With r2SCAN on HSE06 geometries, we obtain for a Te-vacancy complex (VSi–TeSi) in diamond cubic Si (No. 227) (charge +1, spin 1/2, about Cs symmetry, nucleus: Te with 3 Si at 2.59 to 2.60 Å, part of the defect, 3.74 Å from the atom with the most spin) (remark: the isotropic part lacks core polarization; in a test radical the isotropic part was over 25% off the all-electron value) an isotropic ¹²⁵Te hyperfine coupling a of -168 MHz and an axial ¹²⁵Te hyperfine coupling b (A∥ = a + 2b) of 8.13 MHz.